Computed values

Pd<sub>3</sub>FeCu<sub>2</sub> [P4/mmm] | LDA | density of states within about 0.2 eV of the Fermi energy: 0.604 states/eV per atom | spin polarization around the Fermi energy: -64.22 % | maximum local spin moment: 3.014 μ_B
AgCuAl<sub>3</sub> [I4mm] | HSE06 | density of states within about 0.2 eV of the Fermi energy: 0.317 states/eV per atom
Ba<sub>2</sub>CoAuN [P4/mmm], 1.5 GPa | r2SCAN+rVV10 | density of states within about 0.2 eV of the Fermi energy: 0.426 states/eV per atom
PtPdSn<sub>4</sub> [P4/mmm] | HSE06 | density of states within about 0.2 eV of the Fermi energy: 0.303 states/eV per atom
L12 MnNi3 [Pm-3m], -1% uniaxial strain along [110] | LDA | density of states within about 0.2 eV of the Fermi energy: 1.057 states/eV per atom | ⟨v<sub>F</sub>⟩: 2.566 10⁵ m/s | spin polarization around the Fermi energy: 1.79 % | maximum local spin moment: 3.376 μ_B; vs measured: unstrained MnNi3 (Cu3Au type, ordered, Pm-3m): ordered moment = 3.18 μB (for Mn, 298 K, neutron diffraction)
VNbC<sub>2</sub> [P-6m2], in the unit cell of TaNbC<sub>2</sub> | r²SCAN | density of states within about 0.2 eV of the Fermi energy: 0.639 states/eV per atom | ⟨v<sub>F</sub>⟩: 4.071 10⁵ m/s | ħω_p (directional average): 4.879 eV | basal-plane Drude plasma energy ħω_p: 4.238 eV | intraband plasma frequency ω<sub>p</sub> (E ∥ c): 5.957 eV | directionally averaged resistivity–mean free path product: 9.286 10⁻¹⁶ Ω m²
Zr<sub>2</sub>VC<sub>3</sub> [Immm] | HSE06 | density of states within about 0.2 eV of the Fermi energy: 0.268 states/eV per atom
Ni<sub>2</sub>CuGa [I-4m2], in the unit cell of Ni<sub>2</sub>CuAl | LDA (VWN) | density of states within about 0.2 eV of the Fermi energy: 0.538 states/eV per atom | ⟨v<sub>F</sub>⟩: 4.822 10⁵ m/s | maximum local spin moment: 0.000 μ_B
Zr<sub>3</sub>Ti<sub>3</sub>Ge<sub>2</sub>As [P-62m], +2% (0001) biaxial strain | LDA | density of states within about 0.2 eV of the Fermi energy: 0.404 states/eV per atom
ScCu<sub>4</sub>Ga [Cmmm] | r²SCAN | density of states within about 0.2 eV of the Fermi energy: 0.479 states/eV per atom | ħω_p (directional average): 6.013 eV | directionally averaged resistivity–mean free path product: 9.190 10⁻¹⁶ Ω m²
Ca<sub>2</sub>Sc<sub>6</sub>O [Fm-3m] | MS0 | density of states within about 0.2 eV of the Fermi energy: 1.662 states/eV per atom
ordered PbGe<sub>0.25</sub>Sn<sub>0.75</sub> [Amm2], -2.4% (010) biaxial strain | r2SCAN+SOC | density of states within about 0.2 eV of the Fermi energy: 0.128 states/eV per atom | E(ε) − E(0): 9.043 meV atom⁻¹ | half-trace of the in-plane stress tensor (compression negative): -1.657 GPa
LuZrTi<sub>2</sub>P<sub>2</sub> [I4mm] | optB88-vdW | density of states within about 0.2 eV of the Fermi energy: 0.742 states/eV per atom
Ti2TaCu [P4/mmm] | HSE06 | density of states within about 0.2 eV of the Fermi energy: 0.885 states/eV per atom | ⟨v<sub>F</sub>⟩: 4.127 10⁵ m/s
Ti2Se [P63/mmc], -3.6% biaxial strain in the (0001) plane, other dimensions held | PBEsol | density of states within about 0.2 eV of the Fermi energy: 0.492 states/eV per atom | E(ε) − E(0): 37.99 meV atom⁻¹ | half-trace of the in-plane stress tensor (compression negative): -10.90 GPa
Mg3Cu2In [P4/mmm] | LDA | density of states within about 0.2 eV of the Fermi energy: 0.295 states/eV per atom
Ir<sub>4</sub>NbV<sub>3</sub> [I4/mmm] | HSE06 | density of states within about 0.2 eV of the Fermi energy: 0.719 states/eV per atom
Ta<sub>2</sub>W<sub>2</sub>Re [I4mm] | LDA | density of states within about 0.2 eV of the Fermi energy: 0.343 states/eV per atom
RhPtAl<sub>2</sub> [Cmmm], in the unit cell of RhNiAl<sub>2</sub> | LDA | density of states within about 0.2 eV of the Fermi energy: 0.491 states/eV per atom | ⟨v<sub>F</sub>⟩: 5.511 10⁵ m/s
CaRuIrAs<sub>2</sub> [I-4m2] | HISS | density of states within about 0.2 eV of the Fermi energy: 0.274 states/eV per atom
Sr<sub>2</sub>PtPd<sub>3</sub> [R-3m] | OFR2 | density of states within about 0.2 eV of the Fermi energy: 0.509 states/eV per atom
V<sub>2</sub>GeO [R3m] | r2SCAN-L | density of states within about 0.2 eV of the Fermi energy: 1.007 states/eV per atom | ⟨v<sub>F</sub>⟩: 1.679 10⁵ m/s
RuIrPbO<sub>6</sub> [P312], 8 GPa | r²SCAN | density of states within about 0.2 eV of the Fermi energy: 0.297 states/eV per atom | spin polarization around the Fermi energy: 79.51 % | maximum local spin moment: 1.261 μ_B
Zr<sub>2</sub>CuAl<sub>2</sub> [P4/mbm], in the unit cell of Zr<sub>2</sub>AuAl<sub>2</sub> | AM05 | density of states within about 0.2 eV of the Fermi energy: 0.490 states/eV per atom